First-principles data

With r²SCAN+rVV10, we obtain for YSe(100) (Fm-3m) on top of Ni2Si(100) (Pnma) an interfacial work of separation of 2.35 J m-2, a closest atomic contact across the interface of 2.29 angstrom and a contact potential difference (CPD) of -1.74 eV.
Calculations on V2C(111) (ζ-Fe2N structure) with a Sr(001) overlayer with r²SCAN+rVV10 yield an interfacial work of separation of 1.78 J m-2, a W_adh (upper limit 2 × metal surface energy) of 0.84 J m-2, a Young's contact angle of 0 ° and an equilibrium interface separation d_eq of 1.75 angstrom.
With r²SCAN+rVV10, we obtain for AgInO2(11-20) (R-3m) on top of Ba2Bi2O5(011) (P21/c) an interfacial work of separation of 1.21 J m-2, a closest atomic contact across the interface of 2.11 angstrom and an interface dipole barrier of 1.78 eV.
Calculations on TaP(101) (I41md) on top of MnO(100) (Fm-3m) with r²SCAN+rVV10 (remark: this method failed a lab check: work of separation) yield an interfacial work of separation of 1.72 J m-2.
With r²SCAN+rVV10, we obtain for Pb(111) on B-ended VB2(0001) (aluminium diboride structure) an interfacial work of separation of 1.64 J m-2, a W_adh (upper limit 2 × metal surface energy) of 0.93 J m-2, a Young's contact angle of 0 ° and an equilibrium interface separation d_eq of 2.55 angstrom.
Calculations on Fm-3m DyH2(111) on P-3m1 SrZn2P2(0001) with r²SCAN+rVV10 (remark: this method failed a lab check: work of separation) yield an interfacial work of separation of 1.03 J m-2.
Calculations on XeF4(10-2) (P21/c) on top of BiScO3(010) (Cc) with r²SCAN+rVV10 yield an interfacial work of separation of 1.34 J m-2 and a closest atomic contact across the interface of 1.95 angstrom.
With r²SCAN+rVV10, we obtain for Ta2Se(001) (P4/nmm) on top of YRh2(100) (Fd-3m) an interfacial work of separation of 1.57 J m-2, a closest atomic contact across the interface of 2.42 angstrom and a contact potential difference (CPD) of -0.61 eV.
With r²SCAN+rVV10, we obtain for MnPd(110) (P4/mmm) on top of CaF2(110) (Fm-3m) (remark: this method failed a lab check: work of separation) an interfacial work of separation of 0.75 J m-2.
Calculations on SrAl4O7(100) (C2/c) on top of MgH2(101) (P42/mnm) with r²SCAN+rVV10 yield an interfacial work of separation of 1.10 J m-2, a closest atomic contact across the interface of 1.68 angstrom and an interface dipole barrier of -1.21 eV.
Calculations on PtCoO2(01-12) (R-3m) on top of MnAs(10-10) (P63/mmc) with r²SCAN+rVV10 yield an interfacial work of separation of 1.51 J m-2, a closest atomic contact across the interface of 2.13 angstrom and a contact potential difference (CPD) of 0.10 eV.
Calculations on Dy2O3(110) (Ia-3) on top of Lu2O3(110) (Ia-3) with r²SCAN+rVV10 yield an interfacial work of separation of 3.43 J m-2, a closest atomic contact across the interface of 2.18 angstrom and an interface dipole barrier of -0.60 eV.
Calculations on TaC(100) (Fm-3m) on top of HfO2(111) (Fm-3m) with r²SCAN+rVV10 (remark: this method failed a lab check: work of separation) yield an interfacial work of separation of 1.38 J m-2.
With r²SCAN+rVV10, we obtain for Fm-3m Na2O(110) on F-43m GaP(110) an interfacial work of separation of 1.60 J m-2, a closest atomic contact across the interface of 1.96 angstrom and an interface dipole barrier of -3.54 eV.
Calculations on Sr3P2O8(0001) (R-3m) on top of ZrO2(111) (Fm-3m) with r²SCAN+rVV10 yield an interfacial work of separation of 0.41 J m-2, a closest atomic contact across the interface of 2.61 angstrom and an interface dipole barrier of -0.07 eV.
Calculations on LiNbO2(0001) (P63/mmc) on top of MgNb2O6(100) (Pbcn) with r²SCAN+rVV10 yield an interfacial work of separation of 2.68 J m-2, a closest atomic contact across the interface of 1.97 angstrom and an interface dipole barrier of -0.75 eV.
Calculations on Cu2CdSnTe4(001) (I-42m) on top of As2Te3(201) (C2/m) with r²SCAN+rVV10 yield an interfacial work of separation of 0.27 J m-2, a closest atomic contact across the interface of 2.59 angstrom and an interface dipole barrier of 0.34 eV.
Calculations on Fm-3m CoSi2(111) on Pm-3m YbPd(110) with r²SCAN+rVV10 yield an interfacial work of separation of 2.79 J m-2, a closest atomic contact across the interface of 2.39 angstrom and a contact potential difference (CPD) of 1.86 eV.
With r²SCAN+rVV10, we obtain for Ti3Al(0001) (P63/mmc) on top of ScAlN2(100) (Pmc21) [wurtzite (11-20)] (remark: this method failed a lab check: work of separation) an interfacial work of separation of 3.30 J m-2.
Calculations on TiSi2(001) (Cmcm) on top of CuAlSe2(101) (I-42d) with r²SCAN+rVV10 (remark: this method failed a lab check: work of separation) yield an interfacial work of separation of 1.20 J m-2.
With r²SCAN+rVV10, we obtain for CrB(111) (Cmcm) on top of HfS2(0001) (P-3m1) (remark: this method failed a lab check: work of separation) an interfacial work of separation of 0.63 J m-2.
With r²SCAN+rVV10, we obtain for P-4m2 Ga2AsP(001) [zincblende (100)] on Fm-3m HoN(100) an interfacial work of separation of 1.24 J m-2, a closest atomic contact across the interface of 1.97 angstrom and an interface dipole barrier of 1.79 eV.
With r²SCAN+rVV10, we obtain for Ni(001) on BaSO4(100) (baryte structure) (remark: this method failed a lab check: a work of adhesion's change between two substrates) an interfacial work of separation of 0.68 J m-2, a W_adh (upper limit 2 × metal surface energy) of 0.68 J m-2 and a Young's contact angle of 140 °.
Calculations on KMgF3(110) (Pm-3m) on top of ZnCN2(110) (I-42d) with r²SCAN+rVV10 yield an interfacial work of separation of 0.62 J m-2, a closest atomic contact across the interface of 2.03 angstrom and an interface dipole barrier of -0.95 eV.